Calculated properties

| Crystal | Space group | System | experimental value | Theory | Remark | Result |
|---|---|---|---|---|---|---|
| RbKHgSb | F$\bar{4}$3m, no. 216 | - | - | PET-OMAD-S (machine-learned potential) | - | atomic volume 32.0 Å³/atom |
| C$_6$H$_2$Cl$_2$O$_4$ | P2$_1$/c, no. 14 | (001) plane strained biaxially by -1% | - | r2SCAN | - | harmonic average of the effective mass of holes over crystal directions 3.366 m0 |
| Pt$_3$Au$_2$Ga$_2$ | R$\bar{3}$m, no. 166 | - | - | BEEF-vdW | - | mean density of states in a window of roughly ±0.2 eV centred on E$_F$ 0.421 states/eV per atom |
| B2 CdLa | - | - | - | PBEsol | - | theoretical energy band gap 0.00 eV |
| Ba2LiAg3In4 | P-4m2 | - | - | PBEsol | - | R at 589 nm 66.34 %; refractive index at 589 nm 1.544; imaginary refractive index (589 nm) 3.446; refractive index at 193 nm 0.763; imaginary refractive index (193 nm) 1.563 |
| La$_2$Au$_4$Zn$_2$AlGa | C222, no. 21 | - | - | r²SCAN+SOC | doubtful: the k-mesh, or the interpolation on it, may be too coarse | mean density of states in a window of roughly ±0.2 eV centred on E$_F$ 0.591 states/eV per atom |
| Ca$_2$CuFeO$_3$Se | P4/nmm, no. 129 | - | - | PET-OMat-S (machine-learned potential) | - | atomic volume 14.6 Å³/atom |
| LaAlTiO$_5$ | C2/c, no. 15 | (001) plane strained biaxially by +3% | - | PBEsol | doubtful: two programs disagree under PBEsol | average electron effective mass 2.06 m0 |
| LiNGeO | R$\bar{3}$, no. 148 | - | - | mBJ | - | theoretical energy band gap 2.75 eV |
| C4H12Br4FeAs | F-43m | - | - | rVV10 | - | ΔE$_f$ -0.36 eV per atom |
| HgSnZnSe$_3$ | P3m1, no. 156 | - | - | r2SCAN | - | ΔE$_f$ -0.36 eV per atom |
| PtCoNi$_4$ | Pmmm, no. 47 | - | - | r2SCAN | - | mean density of states in a window of roughly ±0.2 eV centred on E$_F$ 0.970 states/eV per atom; spin polarisation of the electronic states near the Fermi level -68.31 %; largest local spin magnetic moment μ$_{spin}$ 2.041 μ_B |
| C$_6$H$_7$NTe$_3$ | P2$_1$/m, no. 11 | - | - | SG4 | - | average electron effective mass 2.13 m0 |
| NaCaLuH$_6$ | P$\bar{6}$, no. 174 | (11$\bar{2}$0) plane strained biaxially by -0.8% | - | PBEsol+D3(BJ) | doubtful | average electron effective mass 1.04 m0 |
| monoclinic VPtSe4 | No. 12 | - | - | N12 | - | mean density of states in a window of roughly ±0.2 eV centred on E$_F$ 0.438 states/eV per atom; spin polarisation of the electronic states near the Fermi level 62.77 %; largest local spin magnetic moment μ$_{spin}$ 1.232 μ_B |
| Mo4ReS9Te | Cm | -2.4% biaxial strain in the (001) plane | - | rVV10 | - | net magnetic moment μ 0.01 μB per atom |
| Hf4ZrSnN8 | Amm2 | -2.4% uniaxial strain along [010] | - | r2SCAN | - | atomic volume 11.8 Å³/atom |
| Ti$_2$MnPt$_2$CoAl$_2$ | P$\bar{4}$m2, no. 115 | - | - | PBEsol | - | ΔE$_f$ -0.75 eV per atom |
| Cd$_5$Cu | P4/mmm, no. 123 | - | - | AM05 | - | lowest ω$_{opt}$(Γ) (< 0 if imaginary) 21.27 cm-1 |
| NbAlCo | P63/mmc | on the lattice of NbRuCo | - | HSE12 | doubtful: the cells may be in different spin or electronic states, so their differences needn't come from the stated change | mean density of states in a window of roughly ±0.2 eV centred on E$_F$ 0.330 states/eV per atom |
| Nb$_2$Sn$_3$SSe$_9$ | P3m1, no. 156 | +4.5% (0001) biaxial strain, out-of-plane dimension fixed | - | r²SCAN+rVV10 | - | mean density of states in a window of roughly ±0.4 eV centred on E$_F$ 0.367 states/eV per atom; E$_{strain}$ 43.03 meV atom⁻¹; direction-averaged in-plane stress σ$_{ip}$ (positive for tension) 5.761 GPa |
| TiSn4 | Cmmm | - | - | r²SCAN+D3(BJ) | - | B$_0$ 74 GPa |
| LaMn$_2$ | Fd$\bar{3}$m, no. 227 | - | - | HISS | not the ground state | mean density of states in a window of roughly ±0.2 eV centred on E$_F$ 0.833 states/eV per atom; spin polarisation of the electronic states near the Fermi level -31.88 %; largest local spin magnetic moment μ$_{spin}$ 4.771 μ_B |
| Ti$_9$Hg$_3$CN$_2$ | P$\bar{3}$m1, no. 164 | using the Ti$_9$Zn$_3$CN$_2$ cell parameters | - | r2SCAN | - | mean NN distance 2.221 angstrom; average distance from the Hg site to its 12 nearest neighbors 2.904 angstrom |
| Hg$_7$STe$_6$ | I$\bar{4}$m2, no. 119 | - | - | PBEsol | - | theoretical energy band gap 0.00 eV |
| TiTa2NbS8 | P2/m | +5.4% shear strain between [100] and [001] | - | r²SCAN+D3(BJ) | - | mean NN distance 2.446 angstrom; shortest bond length from Nb to its first coordination sphere 2.475 angstrom; first-shell Nb bond distance (max.) 2.477 angstrom |
| MnF$_3$ | Pm$\bar{3}$m, no. 221 | antiferromagnetic order between adjacent (110) planes | MnF3 (monoclinic, C2/c): ordered moment 4 μB (for Mn, neutron diffraction) | OFR2 | - | mean density of states in a window of roughly ±0.4 eV centred on E$_F$ 0.369 states/eV per atom; largest local spin magnetic moment μ$_{spin}$ 3.572 μ_B |
| W$_3$GaC$_2$ | P6$_3$/mmc, no. 194 | (0001) plane strained biaxially by -0.8% | - | HSE06 | - | theoretical energy band gap 0.00 eV |
| NbPtS$_2$Se$_2$ | Pm, no. 6 | - | - | vdW-DF-cx | - | mean density of states in a window of roughly ±0.2 eV centred on E$_F$ 0.527 states/eV per atom |
| Rb$_2$Cu$_2$STe | Amm2, no. 38 | - | - | PBEsol | doubtful | harmonic average of the effective mass of holes over crystal directions 0.535 m0 |
| ζ′-Au$_5$Sn | - | - | band gap 0 eV (a metal, no gap) | revTPSS | - | theoretical energy band gap 0.00 eV |
| PbMnWO6 | P312 | on the lattice of BaMnWO6 | - | PBEsol | - | B$_0$ 78 GPa |